DFT results

* W solute at the Rh Σ5(310)[001] STGB (fcc), 1.09 solute atoms per nm²: RPBE (remark: the same calculation in r2SCAN missed its lab check) segregation energy at the most stable site, relative to the most stable site in bulk Rh (negative = bound) -0.20 eV
* CH3CO adsorbed on the Cu(111) surface: rev-vdW-DF2 minimum adsorbate–surface C–Cu distance 1.95 Å, minimum adsorbate–surface O–Cu distance 2.12 Å, C–H bond length in the adsorbate 1.10 Å, intra-adsorbate C–C bond length 1.50 Å, C–O bond length in the adsorbate 1.24 Å